Simulation summary

When an isolated sheet of Ge$_{3}$H (outermost H replaced by F) is calculated with r²SCAN, the ionisation energy is 7.17 eV.